Simulation summary

AlF₃ in amorphous form, reaction Al(Me2amd)2* + F* + H(Me2amd)(g) → Al(Me2amd)3* + HF(g) (Me2amd = N,N'-dimethylacetamidinate) at a top Al atom (originally bonded to 5 F), surface unit cell of 1.39 nm² by HSE06-D3(BJ)//r2SCAN+rVV10 (remark: not checked against measurements; a state may be metastable; one site of one small amorphous model) → reaction energy of the ligand's uptake 1.31 eV
bare α-Al2O3(0001), reaction Al(OCH3)2* + CH3OH(g) → Al(OCH3)3* + H* (on O) at a top Al atom (originally bonded to 3 O), 1.37 nm² cell by RPBE//r2SCAN+rVV10 (remark: not checked against measurements) → reaction energy of the ligand's uptake -1.64 eV